First-principles data

formula	case	functional	remark	result
interstitial F at the metastable form of the coincidence interface of C54 TiSi2(001) with N-terminated wurtzite AlN(000-1)	one solute in every 0.79 nm², 4:9 surface cells coincident, 0.1° twist, AlN lattice strained by 2.5% and 1.9%, axes ordered from a (shortest) to c (longest)	DFT-PBEsol	the same calculation in r2SCAN missed its lab check; an idealized interface, with no sites tried inside the AlN; the clean interface may be only metastable; a lower, rearranged form on a fracture surface isn't counted; the conductor would break within itself first; includes a transfer of charge that parted faces wouldn't have	Rice-Wang change in the work of separation per solute atom (negative if embrittling) (solute on the AlN fracture surface) 1.59 eV
Ti solute atom at the [1-10]-axis Σ11 symmetric tilt CSL boundary on the (113) plane of fcc Ir	areal solute density 1/0.86 nm⁻²	DFT (r2SCAN)	only its sign was checked against measurements	Rice-Wang change in the work of separation per solute atom (negative if embrittling) (solute at its most stable site on either fracture surface) -0.13 eV; change in the work of separation per area (solute at its most stable site on either fracture surface) -0.02 J/m²
bcc Mo Σ13 (431)[-111] symmetric tilt grain boundary containing Ag	areal solute density 1/1.01 nm⁻²	RPBE	only its sign in r2SCAN was checked against measurements	Rice-Wang change in the work of separation per solute atom (negative if embrittling) (solute at its most stable site on either fracture surface) -1.66 eV
interfacial Cu at coincident Ru(0001)/TiN(001)	1 solute per 1.01 nm², 16:11 surface unit cell match, twist angle 4.3°, TiN strain 3.1% and -0.2%	DFT-PBEsol	the same calculation in r2SCAN missed its lab check; an idealized interface, with no sites tried inside the TiN	Rice-Wang change in the work of separation per solute atom (negative if embrittling) (solute on the TiN fracture surface) 2.59 eV